transition-state theory on rev-vdW-DF2//r2SCAN+rVV10 predicts that the reaction N-H* + SiBr4 → N-SiBr3* + HBr (first ligand exchange) on β-Si₃N₄(0001) with NH₂ at 6.0 × 10¹⁴ cm⁻² and NH at 6.0 × 10¹⁴ cm⁻² (1.50 nm² cell) (remark: r2SCAN+rVV10 missed its lab check on barriers) has a log10(r/s⁻¹) per free site from the gas at 1 Torr and 100 °C of 0.1, a log10(r/s⁻¹) per free site from the gas at 1 Torr and 200 °C of 0.1, a log10(r/s⁻¹) per free site from the gas at 1 Torr and 300 °C of 0.1, a log10(r/s⁻¹) per free site from the gas at 1 Torr and 400 °C of 0.2, a log10 of the rate constant (s⁻¹) for reaction from the adsorbed state at 100 °C of 7.4 and a log10 of the rate constant (s⁻¹) for reaction from the adsorbed state at 200 °C of 8.4.

LAK on r2SCAN geometries predicts that an O atom (bonded to 2 Ga and 1 Zn; 2.11 Å from the defect) at an O vacancy (charge +2; the missing O was bonded to 1 Ga and 3 Zn; nearest metals Ga at 2.1 Å, Zn at 2.7 Å, Zn at 2.8 Å, Zn at 2.9 Å and Ga at 3.2 Å) in a-GaZnO (Ga:Zn = 1:1) (remark: such values missed their lab check; a learned potential made the glass; includes a lasting rearrangement of the glass) has a NQCC C_Q for ¹⁷O of 4.39 MHz.

r2SCAN ΔSCF on HSE06 geometries predicts that a Ge atom (bonded to 2 Si at 2.38 Å and 2 Ge at 2.42 to 2.44 Å; 4.4 Å from the defect's centre; 0.7 Å into the Si0.5Ge0.5 from the interface) at interstitial H (charge -1; 0.5 Å into the Si from the interface) in a stack of coherent epitaxial Si₀.₅Ge₀.₅ film on Si(001) (remark: atoms' shifts narrowly missed their lab check; one small model of the interface) has a ΔBE (Ge 2p, same atom, with defect minus without) of -0.22 eV.

PBEsol on HSE06 geometries predicts that the C–Zr complex (C_O–Zr_Si) in alpha-quartz SiO₂ (charge +1, spin 1/2, about C1 symmetry, nucleus: Zr with 5 O at 1.89 to 2.58 Å and 1 C at 2.13 Å, part of the defect, 2.13 Å from the atom with the most spin) (remark: a lower, rearranged state exists; the isotropic part lacks core polarization) has a Zr-91 spin-dipolar hyperfine constant A_dip (A∥ = A_iso + 2A_dip) of -5.55 MHz.

r2SCAN + one-dimensional multiphonon theory with HSE06 coupling gives an Ir substitutional on Sn in rutile SnO₂ (net spin 1 μB at charge +2 and 2 μB at charge +1) (remark: one charge would lose its carrier to a band; other routes probably dominate; such values missed their lab check badly, and real capture can be far faster) a direct multiphonon electron capture cross-section at 300 K, charge state +2 of 3.3e-22 cm².

RPBE on rescaled PBEsol geometries predicts that Co(2-1-10) in P6₃/mmc, No. 194 (unreconstructed, terrace ending in a close pair of planes, vicinal to (10-10), lowest-energy edge termination in PBEsol, whose least coordinated atom is Co with 7 neighbours) (remark: not checked against measurements) has a work function φ of 4.21 eV. Experimentally, Co (phase not stated) has a work function of 5 eV (clean surface in vacuum).

DFT (r2SCAN) gives ZnO, layered hexagonal, buckling suppressed by constraint, Ti dopant on 4.17% and compensating V_cation on 4.17% of cation sites (stress-free, one quasi-random Zn44Ti2O48 cell) (remark: not checked against measurements) an a-axis lattice constant of 3.418 angstrom and a c of 4.468 angstrom.

PBEsol ΔSCF on r2SCAN geometries predicts that the Be–vacancy complex (Be_Al–V_N) in wurtzite AlN in P6₃mc, No. 186 (charge 0, atom: Be with 3 N at 1.71 Å, part of the defect) (remark: such values missed their lab check, which had only other elements) has a ΔEB(Be 1s) relative to Be_Al (q = -1) of 0.66 eV.

optB86b-vdW on r2SCAN geometries predicts that vacancy-assisted Ti migration in RuSi in Pm-3m, No. 221 (on Ru's site, paired with a vacancy of Ru) (remark: not checked against measurements) has a vacancy–solute binding energy, positive for attraction of 0.14 eV.

r2SCAN+rVV10 predicts that a 4-atom Nb cluster on hydroxylated monoclinic HfO₂(-111), with 2.3 terminal OH and 2.3 bridging OH per nm² (remark: this method missed its lab check; reactions weren't searched for, so a lower one may exist) has an energy of the surface-bond-breaking configuration relative to the lowest-energy intact configuration of -1.98 eV.

DFT (r2SCAN) gives a vacant Al site close to the coherent, pseudomorphic Al₀.₂₅Ga₀.₇₅N/GaN(0001) interface (6.1 Å into the Al0.25Ga0.75N from interface 2, the N face, (000-1), of GaN against Al0.25Ga0.75N, at a site bonded to 4 N, Fermi level at the VBM of GaN, against fcc Al) (remark: one site in one model; not checked against measurements) a ΔHf (q = 0) of 9.37 eV, a ΔHf (q = -1) of 10.27 eV, a ΔHf (q = -2) of 11.57 eV and a ΔHf (q = -3) of 13.17 eV.

DFT (r2SCAN) gives wurtzite CdSe (P63mc) with Cl on 2.78% of the Se sites (4.9×10²⁰ cm⁻³) (periodic array of neutral dopants, at the undoped r2SCAN+rVV10 lattice, no spin-orbit coupling) (remark: not checked against measurements) a Fermi energy referenced to the CBM (RBA, dopant-free host, same electron density) of 1.096 eV and an electronic density of states at EF from the undoped band structure, rigidly filled with the same number of conduction electrons of 1.1e+21 per eV per cm³.